Formula, System, Functional, Remark, "IE of occupied level 28, numbered from the top with degenerate levels merged [eV]"
gaseous SiH2F(NsBu2), name: (di-sec-butylamino)fluorosilane, G0W0@ωB97X-D3(BJ)//ωB97X-D3(BJ), not checked against measurements, 36.4